First-principles data

With SCAN, we obtain for As2 Bi1 Cs1 Zn4 (space group P4/mmm) (at 1.5 GPa) a density of states N(E) averaged over approximately E$_{F}$ ± 0.2 eV of 0.089 states/eV per atom. With LDA, we obtain for Mo1 Si2 Ta2 Zr1 (space group Cm) a density of states N(E) averaged over approximately E$_{F}$ ± 0.2 eV of 0.627 states/eV per atom. Calculations on Ge1 Mo2 Si1 (space group Cmmm) with OFR2 yield a density of states N(E) averaged over approximately E$_{F}$ ± 0.2 eV of 0.820 states/eV per atom and an average Fermi velocity of 5.302 10⁵ m/s. With SCAN+rVV10, we obtain for Cu3 In2 (space group C2/m) a density of states N(E) averaged over approximately E$_{F}$ ± 0.2 eV of 0.279 states/eV per atom. With PBEsol, we obtain for khatyrkite (Al$_{2}$Cu) a density of states N(E) averaged over approximately E$_{F}$ ± 0.2 eV of 0.342 states/eV per atom. Calculations on ScIr2AgB2 (space group Cmmm) with HSE06 yield a density of states N(E) averaged over approximately E$_{F}$ ± 0.2 eV of 0.311 states/eV per atom. With rVV10, we obtain for C15 LaPt2 (space group Fd-3m) a density of states N(E) averaged over approximately E$_{F}$ ± 0.2 eV of 0.430 states/eV per atom. With optPBE-vdW, we obtain for Ag1 Cu1 (space group R$\bar{3}$m) (on the lattice of PtCu) a density of states N(E) averaged over approximately E$_{F}$ ± 0.2 eV of 0.281 states/eV per atom, an average Fermi velocity of 12.43 10⁵ m/s, a ħω_p (directional average) of 9.033 eV, a basal-plane Drude plasma energy ħω_p of 9.088 eV, a c-axis Drude plasma frequency of 8.923 eV and a directionally averaged resistivity–mean free path product of 7.617 10⁻¹⁶ Ω m².